Calculated properties

With TASK on r2SCAN geometries, we obtain for Be-substituted 3C-SiC (F-43m) at a doping level of 1.5×10²¹ atoms/cm³ (3.12% of Si lattice positions) (non-SOC calculation, ordered array of charge-neutral dopants, undoped r2SCAN cell parameters, dopant point group 3m) (remark: not checked against measurements; another form is close in energy, and other methods may prefer it; its carriers are neither clearly free nor bound; the valence band edge is ill-defined) a shift on doping of the lowest level into which the valence band edge splits (minority spin) of -0.552 eV, a spectral weight of the lowest level into which the valence band edge splits (minority spin) of 7 %, a shift on doping of the second-lowest level into which the valence band edge splits (minority spin) of -0.222 eV, a spectral weight of the second-lowest level into which the valence band edge splits (minority spin) of 21 %, a shift on doping of the third-lowest level into which the valence band edge splits (minority spin) of 0.193 eV and a spectral weight of the third-lowest level into which the valence band edge splits (minority spin) of 59 %.